According to B3LYP-D4/C-PCM with no outer waters, aqueous [Cu(C4H4NO2)(H2O)4]⁺ (square pyramidal, doublet, ligand bound by 1 amide N; ligand, in any protonation state: succinimidate) has a largest harmonic wavenumber of 3837 cm-1.